Calculated properties

NO adsorbates on η2-CuAl(001) with Al/Cu termination, b < c < a axis convention, in-plane cell area 1.23 nm² by rev-vdW-DF2 (remark: not checked against measurements; the surface itself rearranges; at best metastable in rev-vdW-DF2) => coverage-averaged adsorption energy at 5.7/nm², per adsorbate, negative when stable -2.63 eV
AlCl/Rh(100), in-plane cell area 1.16 nm² by rev-vdW-DF2 (remark: not checked against measurements; the surface itself rearranges) => coverage-averaged adsorption energy at 12.9/nm², per adsorbate, negative when stable -3.06 eV